First-principles data

With SCAN+rVV10, we obtain for SnPbCa2O6 (P21/c, monoclinic) a conduction-band effective mass of 0.46 m_e.

With MACE-MPA-0 (machine-learned potential), we obtain for Ga6As5Sb (Cm, monoclinic) a volume of 24.7 A^3/atom.

Calculations on Ge5S2SeTe2(010) surface (Cm, monoclinic) (7.9 Å thick film) with WC yield an E_vac − E_CBM of 4.36 eV.

With vdW-DF2, we obtain for Pb4MgS2Se3(11-20) surface (R3m, rhombohedral) (4.2 Å thick film) (remark: doubtful: the cells may differ in a second way, such as a distortion that only some of them made, so their differences needn't come from the stated change) an E_vac − E_CBM of 3.17 eV.

Calculations on Ga5AgMg4 (P4/mmm, tetragonal) with BEEF-vdW (remark: doubtful) yield an electronic density of states near the Fermi level (within about 0.2 eV) of 0.316 states/eV per atom.

Calculations on AlZn2PtY4 (R-3m, rhombohedral) with r²SCAN+SOC yield an electronic density of states near the Fermi level (within about 0.4 eV) of 0.507 states/eV per atom.

With DFT-HSE06, we obtain for LaYNi4Sn2 (P-6m2) an electronic density of states near the Fermi level (within about 0.4 eV) of 0.482 states/eV per atom.

With BEEF-vdW, we obtain for Re substituting for Mo (site 1 of 2) in TaW4Mo3 (Pmmm) (1 in 12) an electronic density of states near the Fermi level (within about 0.4 eV) of 0.473 states/eV per atom.

With DFT-PBEsol, we obtain for V_Mo[0] in MoNbCN (P-6m2, hexagonal) (periodic cell with 32 atoms) an electronic density of states near the Fermi level (within about 0.4 eV) of 0.414 states/eV per atom.

With rMS-RPBEl, we obtain for RhZnYGe2(100) surface (I-4m2, tetragonal) (6.0 Å thick film) (remark: doubtful: it includes the strain energy of another functional's geometry) an E_surf of 1.36 J/m2.

Calculations on a sheet of germanium diarsenide (Pbam, orthorhombic) (1 monolayer) with PBEsol+D3(BJ) yield an E_vac − E_CBM of 4.02 eV.

With rev-vdW-DF2, we obtain for a (100) film of Sn4CaSe6 (thickness ≈ 9 Å, indices referred to the ordered cell, Te substituted for the outermost Se) an electronic density of states near the Fermi level (within about 0.2 eV) of 0.369 states/eV per atom.

Calculations on Sc16Se15N (Im-3m) with DFT-HSE06 yield an electronic density of states near the Fermi level (within about 0.4 eV) of 0.491 states/eV per atom.

With DFT-r2SCAN, we obtain for NiPt3Co2 (P4/mmm, tetragonal) an electronic density of states near the Fermi level (within about 0.4 eV) of 0.915 states/eV per atom, an electron spin polarization in an energy window around E_F of -61.33 % and a largest atomic spin magnetic moment of 2.121 Bohr magnetons.

With DFT-r2SCAN, we obtain for Zn8V (I4/mmm, tetragonal) a unit cell dimension a of 8.114 Å, a lattice parameter c of 3.850 Å, a volumetric mass density of 7.520 g/cm3, an average nearest-neighbour interatomic distance of 2.677 Å and a mean bond length at the Zn site for 12-fold coordination of 2.708 Å.

With DFT-HSE06, we obtain for the (010) surface of Cs2Se (Fdd2) (14.4 Å film) (remark: doubtful: it includes the strain energy of another functional's geometry) an E_surf of 0.04 J/m2.